First-principles data

tetradymite-type Sb2Te2Se (space group R-3m); optB86b-vdW; net spin moment 0.00 μB/atom
NaInSnO4 (space group No. 62); r²SCAN; net spin moment 0.00 μB/atom